borophosphosilicate glass with three B and two P to 14 Si (modelled as Si28B6P4O75), reaction B-O + NH3 → B-NH2 + H-O of one molecule with one B-O bond, at one 1.36 Å bond picked for a low product, with the attacked B bonded to 3 O, and the leaving O to 1 B and 1 Si at an angle of 149° to the bond, in the product; r2SCAN+rVV10 (remark: the glass is a bond-switching model; other bonds change too); partial charge of the attacked boron from Bader analysis 2.37 e; net atomic charge of the leaving O from Bader analysis -1.48 e; AIM charge on the nitrogen atom from the reactant molecule -1.65 e; q_Bader(transferred H) 0.67 e